Simulation summary

carbon in Fd-3m, Cd on a lattice site, in its lowest form at each charge
functional: HSE06
remark: it may have changed its form
(+1/0) charge transition level above the VBM at +1% strain under uniaxial stress along [110], most favorable defect orientation: 1.437 eV